DFT results

Compound  Method  Interface distance d<sub>int</sub> [Å]
Rh(001) on BeO(10−10) (wurtzite structure)  r2SCAN+rVV10  2.23
Pt(001)/ThO<sub>2</sub>(111) interface  r2SCAN+rVV10  2.03
Pd(001)/ZnGa<sub>2</sub>O<sub>4</sub>(001) interface  r2SCAN+rVV10  1.54
Ta(110) on MgO(110) (rock salt structure)  r2SCAN+rVV10  2.16
Cu(001)/rutile-structured GeO<sub>2</sub>(110) interface  r2SCAN+rVV10  1.67
Ta(110)/Ca-terminated CaZrO<sub>3</sub>(010) interface  r2SCAN+rVV10  2.35
V(110)/SrF<sub>2</sub>(111) interface  r2SCAN+rVV10  2.23
Pt(001)/polar orthorhombic hafnia-structured ZrO<sub>2</sub>(210) interface  r2SCAN+rVV10  2.06
Cr(110)/MgGa<sub>2</sub>O<sub>4</sub>(001) interface  r2SCAN+rVV10  1.17
V(110)/Sr<sub>2</sub>TiO<sub>4</sub>(001) interface  r2SCAN+rVV10  2.25
V(110)/Ti-terminated Ti<sub>2</sub>AlC(0001) interface  r2SCAN+rVV10  2.39
La(001)/YF<sub>3</sub>(010) interface  r2SCAN+rVV10  1.95
Ru(0001)/ZnWO<sub>4</sub>(010) interface  r2SCAN+rVV10  1.93
Rh(001) on HfGeO4(001) (scheelite structure)  r2SCAN+rVV10  1.43
Ni(001)/YAlO<sub>3</sub>(100) interface  r2SCAN+rVV10  1.64
Ni(001) on Sr2TiO4(001) (K2NiF4 structure)  r2SCAN+rVV10  2.36
Cr(110)/baddeleyite-structured ZrO<sub>2</sub>(−111) interface  r2SCAN+rVV10  1.33
V(110)/NaTaO<sub>3</sub>(120) interface  r2SCAN+rVV10  1.09
Y(0001) on LiYF4(101) (scheelite structure)  r2SCAN+rVV10  1.71
In(101)/polar orthorhombic hafnia-structured ZrO<sub>2</sub>(100) interface  r2SCAN+rVV10  2.28
Re(0001)/SnO2-terminated BaSnO<sub>3</sub>(001) interface  r2SCAN+rVV10  2.23
W(110)/polar orthorhombic hafnia-structured ZrO<sub>2</sub>(110) interface  r2SCAN+rVV10  1.97
Ni(001)/rutile-structured TiO<sub>2</sub>(110) interface  r2SCAN+rVV10  1.37
W(110)/LiF(110) interface  r2SCAN+rVV10  2.24
Zn(0001)/corundum-structured Al<sub>2</sub>O<sub>3</sub>(0001) interface  r2SCAN+rVV10  2.28
Zr(0001)/YF<sub>3</sub>(010) interface  r2SCAN+rVV10  1.31
Zr(0001)/LiYF<sub>4</sub>(112) interface  r2SCAN+rVV10  1.81
TiN(001)/Sc<sub>2</sub>Si<sub>2</sub>O<sub>7</sub>(111) interface  r2SCAN+rVV10  2.03
Ir(001)/rutile-structured TiO<sub>2</sub>(110) interface  r2SCAN+rVV10  1.76
Cr(110)/YAlO<sub>3</sub>(001) interface  r2SCAN+rVV10  1.63
RuAl(110)/β-gallia-structured Al<sub>2</sub>O<sub>3</sub>(100) interface  r2SCAN+rVV10  2.57
Nb(110)/LaAlO<sub>3</sub>(10−10) interface  r2SCAN+rVV10  1.46